Simulation summary

| compound | space group | method | remark | ΔEf [eV per atom] |
|---|---|---|---|---|
| Mn3SiC | I4/mcm, no. 140 | DFT-r2SCAN | doubtful | -0.17 |